DFT results

Calculations on CsLuAu<sub>2</sub>Sb<sub>2</sub> (space group No. 194) with PBEsol yield a shear modulus of 17 GPa and a Young's modulus of 46 GPa.

Calculations on ReB2-type WB<sub>2</sub> with r2SCAN yield a shear modulus of 275 GPa and a Young's modulus of 642 GPa.

With HSE06, we obtain for Sn<sub>3</sub>Nb<sub>4</sub>O<sub>16</sub> (space group No. 12) a computed band gap of 4.28 eV.

With r2SCAN, we obtain for Sc5In7Sn8 (space group P4/m) a net magnetic moment of 0.00 μB per atom.

With r2SCAN, we obtain for a (41-50)-oriented V<sub>3</sub>Re<sub>3</sub>OsGe surface (space group No. 166) a surface energy of 3.13 J/m².

Calculations on GaZrF7 (space group P21/c) with r2SCAN yield a bulk modulus of 91 GPa.

With r2SCAN, we obtain for a neutral Na vacancy in NaBa2Y3Ag3Te9 (space group Cmcm) a change of the net moment by a vacancy of 0.00 μB.

With r2SCAN+D4, we obtain for the (0001) face of hexagonal graphite (C) a surface energy of 0.18 J/m². Experiment gives it a surface energy of 0.11 J/m² (graphite, (0001) face, basal plane, approximate).

With HSE06+D3, we obtain for Y<sub>4</sub>Bi<sub>2</sub>S<sub>9</sub> (space group No. 12) a net magnetic moment of 0.00 μB per atom.

Calculations on SrAu<sub>2</sub>S<sub>2</sub> (space group No. 141) with r2SCAN+rVV10 yield a volume of 23.7 Å³ per atom.

Calculations on Ta<sub>3</sub>Mo<sub>2</sub>Ni<sub>4</sub> (space group No. 139) with r2SCAN yield a shear modulus of 100 GPa and a Young's modulus of 262 GPa.

With r2SCAN, we obtain for V<sub>2</sub>Al<sub>5</sub>Ge (space group No. 123) a net magnetic moment of 0.00 μB per atom.

Calculations on HfTe<sub>4</sub> (space group No. 11) with r2SCAN+rVV10 yield a density of 7.15 g/cm³ and a cohesive energy of 3.92 eV/atom.

With r2SCAN+rVV10, we obtain for Ga7Se10 (space group R32) a net magnetic moment of 0.00 μB per atom.

With r2SCAN, we obtain for a (015)-oriented ScW<sub>2</sub>B<sub>4</sub> surface (space group No. 71) a surface energy of 2.83 J/m².

With r2SCAN+U+rVV10, we obtain for CuO<sub>2</sub> (space group No. 14) a computed least direct gap of 1.07 eV.

With r2SCAN, we obtain for Rb2ScInSe4 (space group R-3m) a density of 4.75 g/cm³, an energy above competing phases of 51 meV/atom and a cohesive energy of 3.69 eV/atom.

With r2SCAN, we obtain for Zr5Si3O (space group P63/mcm) (face: (0 0 1)) a mean surface energy of the equilibrium shape of 1.97 J/m², a share of the equilibrium shape on its main form of face of 42 %, a flatness of the equilibrium shape of 1.23, an elongation of the equilibrium shape of 1, a sphericity of the equilibrium shape of 0.97 and a formation energy of a 5 nm particle of -1.133 eV per atom.

With HSE06, we obtain for Y<sub>2</sub>ThSiON<sub>4</sub> (space group No. 42) a computed band gap of 2.66 eV.

Calculations on BiCu16Ga8Al7Te32 (space group P-4) with HSEsol yield a formation energy of -0.41 eV per atom.

With HSE06, we obtain for YBi3O6 (space group R-3) a computed band gap of 3.51 eV.

With r2SCAN, we obtain for the (11-22) surface of Ga2AlP3 (space group P3m1) a surface energy of 1.18 J/m².

With r2SCAN, we obtain for CsNb12C6O6 (space group P-31m) a formation energy of -1.44 eV per atom.

With r2SCAN, we obtain for Mg<sub>4</sub>Ta<sub>3</sub>Mo<sub>6</sub>Ga<sub>2</sub>C<sub>6</sub> (space group No. 12) a formation energy of -0.26 eV per atom.